| Formula | Functional | new Si–I bond length in the first product [Å] | Mayer bond order (MBO) of the newly formed Si–I bond in the first product | Hirshfeld charge q(Si) in the first product [e] | Length of the new hydrogen–nitrogen bond in the second reaction product [Å] | MBO of the newly formed H–N bond in product 2 |
|---|---|---|---|---|---|---|
| gas-phase protolysis SiH(N(CH3)2)3 + HI → SiHI(N(CH3)2)2 + HN(CH3)2 | ωB97X-D3(BJ) | 2.46 | 1.06 | 0.37 | 1.01 | 0.98 |